the first transition state in the aqueous cleavage of the Ga-N bond of GaCl2(H2O)-NHGa(OH)2(H2O) (a cluster model of GaN) by HF, 3 further explicit waters, etchant at 1 mol/L, a path on which the metal first binds the new group; at this point: Ga-F forms by B3LYP-D4/C-PCM => Ga–N distance to the leaving group 1.985 angstrom, magnitude of the imaginary frequency ν‡ 92 cm^-1, length of the forming Ga–F bond 2.462 angstrom, entering group–reaction centre–leaving group angle 82 °